Computed values

Calculations on CaSb2RuO6 in R3 (-1.5% uniaxial strain along [0001]) with PBEsol yield a theoretical band gap Eg of 0.0 eV.